First-principles data

SrAu2BiSb (space group P21/m) | r2SCAN+rVV10 | avg. Im ε_inter for λ from 800 to 2500 nm 20
Cd2SnBr6 (space group C2/m, monoclinic) | r2SCAN+rVV10 | effective mass of electrons 0.57 mₑ